Calculated properties

r2SCAN meta-GGA gives L12 scandium trialuminide (10 GPa) a volume of 15.6 Å^3/atom.